Simulation summary

compound; space group; functional; formation energy per atom [eV per atom]; expt.
RhCoSrSi₂; No. 129; DFT (r2SCAN); -0.71; -
FeNa₂TeO₆; No. 14; DFT (r2SCAN); -1.44; -
double perovskite RuTmBa₂O₆; -; DFT (r2SCAN); -2.80; -
Yb₂PI; No. 166; DFT (r2SCAN); -1.60; -
TlRhSn2S6; Cmcm; r²SCAN+rVV10; -0.60; -
h-LiBH₄; -; DFT (r2SCAN); -0.34; LiBH4 (Pnma): formation enthalpy = -194 kJ/mol
TaHfO₄; No. 12; r²SCANh; -3.28; -
CoFe₅P₃; No. 40; DFT (r2SCAN); -0.35; -